tetragonal Bi2Fe (#140), (101) facet, 4.4 Å thin film by DFT (PBEsol) → mean distance to the nearest neighbour 2.563 Å, distance between the film's outermost nuclei 2.878 Å, shortest distance between two atoms 2.226 Å
tetragonal Au5Ba2Ge3 (#115), neutral Au vacancy defect (v_Au) (site 4 of 4), pure-element reservoirs, 30-atom supercell by hybrid DFT (HSE06) (remark: doubtful: it includes the strain energy of another functional's geometry) → defect formation energy 0.72 eV
BaSrTe2 (R-3m) by MS-PBEl → calculated widest gap near the Fermi level 2.027 eV, calculated gap between filled and empty levels 2.027 eV
trigonal Al8LaMg3 (#156) by DFT (PBEsol) → bulk modulus 65 GPa